Computed values

Within r²SCAN, PtGeTe (space group P213) is found to have a formation energy from the elements of -0.48 eV/atom. Au2P3 (space group C2/m) was studied in r²SCAN, where its formation energy from the elements equals -0.17 eV/atom. As measured, Au2P3 (C2/m) has a formation enthalpy of -24.1 kcal/mol, or -0.209 eV/atom (single crystal, 298 K). monoclinic InCr3S5 (space group C2/m, monoclinic) was studied in r²SCAN, where its formation energy from the elements equals -0.95 eV/atom. Within r²SCAN, Cu2GaAlS4 (space group I-42m) is found to have a formation energy from the elements of -0.83 eV/atom.